Simulation summary

r2SCAN-D4/SMD//B3LYP-D4 with 12 explicit outer waters predicts that the aqueous equilibrium [GeF5(OH)]²⁻ + HF ⇌ [GeF6]²⁻ + H2O (remark: not checked against measurements, and ωB97M-V/SMD's mean absolute error on binding constants is 1.8 log units) has a log10 of the equilibrium constant at 25 °C of 3.4.
ωB97X-D3(BJ) gives gaseous La(NH2)⁺ (doublet, cation of: amidolanthanum) a Hirshfeld charge on the La atom of 1.17 e, a Hirshfeld charge on the amido ligand of -0.17 e, a Hirshfeld spin population on the La atom of 0.99 and a Hirshfeld spin population on the amido ligand of 0.01.
LAK + Boltzmann transport with a constant mean free path predicts that Sn$_3$PdSr [No. 107] (r2SCAN-optimized geometry) (remark: not checked against measurements) has a transverse orbital magnetoresistance Δρ/ρ (averaged over three axes, with field times mean free path at 100 T nm) of 2.5 %, a transverse orbital magnetoresistance Δρ/ρ (averaged over three axes, with field times mean free path at 1000 T nm) of 56 %, a longitudinal orbital magnetoresistance Δρ/ρ (averaged over three axes, with field times mean free path at 100 T nm) of 1.5 % and a longitudinal orbital magnetoresistance Δρ/ρ (averaged over three axes, with field times mean free path at 1000 T nm) of 22 %.
r2SCAN predicts that Sn substituting for Al in AlSb [No. 216] (in the q = +1 charge state) has a displacement of Sn from the lattice site of 0.00 Å.
r2SCAN ΔSCF on r2SCAN+rVV10 geometries predicts that an O atom (in CO; bonded to C) of reacted W(CO)6 (split into C5O5W (on Al and Ni) and CO (on Ni)) on pristine NiAl(110) (at a coverage of 1.08/nm²) (remark: its lab check passed, but had no case like this; other products may be lower) has a core-level O 1s binding energy (from the Fermi level, calibrated to one measured line) of 532.33 eV.
PBEsol gives the antipolar Pbca phase of Hf$_{0.5}$Zr$_{0.5}$O$_2$ with Al substituted on 6.25% of the cation sites and 1.56% of the O sites vacant for charge compensation (film constrained in plane to the (111) net of the polar phase, biaxially strained by +3%, own lowest-energy orientation, alloy modeled by one Hf$_{15}$Zr$_{15}$Al$_2$O$_{63}$ SQS) (remark: not checked against measurements) a shortest edge of the pseudocubic cell of 5.063 Å, a middle edge of the pseudocubic cell of 5.105 Å and a longest edge of the pseudocubic cell of 5.265 Å.
HSE06 gives N substituting for O in corundum (Al$_2$O$_3$) (charge +2, spin 1/2, about C1 symmetry, nucleus: Al with 5 O at 1.75 to 2.08 Å and 1 N at 2.06 Å, 2.06 Å from the atom with the most spin) (remark: the isotropic part lacks core polarization) an isotropic ²⁷Al hyperfine coupling a of -11.7 MHz and an axial ²⁷Al hyperfine coupling b (A∥ = a + 2b) of 1.77 MHz.
rev-vdW-DF2 gives CHCHCC(C)O adsorbed on the Ir(211) surface a net Bader charge on the adsorbate of -0.82 e, a work function change on adsorption (one adsorbate per 1.09 nm²) of 0.10 eV and a highest harmonic wavenumber of the adsorbate of 3026 cm-1.
r2SCAN gives a Si dangling bond (backed by two Ge and one O) near the interface of HfO2/SiO2 on Si0.75Ge0.25(001) strained to Si (0.4 Å into the Si0.75Ge0.25 from interface 4, the lower (001) face of Si0.75Ge0.25 against SiO2, total charge 0, reaction: Si-F + H2O → Si-OH + HF) (remark: one path at one site in one model; not checked against measurements) an energy of the initial state relative to the neutral passivated site alone and H2O in the gas of -1.51 eV, an energy of the transition state relative to the neutral passivated site alone and H2O in the gas of 0.99 eV and an energy of the final state relative to the neutral passivated site alone and H2O in the gas of 0.58 eV.
r2SCAN gives a defect pair of Ti substituting for Hf and an O self-interstitial in monoclinic HfO$_2$ [No. 14] (charge state 0, 3-fold coordinated O site, C1 symmetry) a bond length O-O (at the defect) of 1.478 Å and a net spin moment of 0 μB.
r2SCAN+rVV10 gives a surface Si atom (bonded to 4 O, and to N of the adsorbate; 1.5 Å below the adsorbate-free surface's top heavy atom) beside intact adsorbed HNMe2 on dried a-SiO$_2$ with strained, exposed Si atoms and 1.4 free OH groups per nm² (at a coverage of 0.69/nm²) (remark: one small patch, and a learned potential made the glass; the surface is metastable, as it has a lower form) a shortest bond length Si-O of 1.69 Å, a longest bond length Si-O of 1.74 Å and a bond length Si-N (to the adsorbate) of 1.90 Å.
HSE06 predicts that wurtzite GaN with Sc on 25% of the cation sites, with the dopants confined to every second basal plane (stress-free, Ga36Sc12N48 cell) (remark: not checked against measurements) has a static permittivity perpendicular to c (at fixed strain) of 10.22 and a static permittivity along c (at fixed strain) of 11.52.
HSE06-D3(BJ)//r2SCAN+rVV10 predicts that the reaction MoO2Cl2 → MoO2Cl* + Cl* on wurtzite CoO(0001) with 5.7 bridging OH per nm² (a model of cobalt's native oxide) (1.40 nm² cell) (remark: r2SCAN+rVV10 missed its lab check on barriers; other bonds change too) has a transition-state energy (relative to the separated reactants) of -2.57 eV.
r2SCAN-D4//ωB97X-D3(BJ) predicts that the gas-phase ion-pair formation e⁻ + TaCl3(NH2) → TaCl2(NH2)⁺ + Cl⁻ + e⁻ (remark: not checked against measurements) has a thermochemical threshold energy at 0 K of 7.77 eV.
LAK on r2SCAN geometries gives ZnO (P63mc) with Ca on 6.25% of the Zn sites (2.6×10²¹ cm⁻³) (periodic array of neutral dopants, at the undoped r2SCAN lattice, no spin-orbit coupling) (remark: not checked against measurements) a shift of the valence band edge on doping (aligned at the host's cores) of -0.008 eV, a spectral weight kept by the valence band edge of 89 %, a share of the valence band edge on Ca of 0.4 %, a shift of the conduction band edge on doping (aligned at the host's cores) of 0.155 eV, a spectral weight kept by the conduction band edge of 93 % and a share of the conduction band edge on Ca of 1.1 %.
scalar-relativistic r2SCAN gives a free pair of neutral tantalum and thallium atoms (lowest electronic state identified) a highest occupied orbital energy (1.6 Å apart) of -3.79 eV, a highest occupied orbital energy (1.8 Å apart) of -3.71 eV, a highest occupied orbital energy (2 Å apart) of -3.80 eV, a highest occupied orbital energy (2.2 Å apart) of -3.58 eV, a highest occupied orbital energy (2.4 Å apart) of -3.45 eV and a highest occupied orbital energy (2.6 Å apart) of -4.28 eV.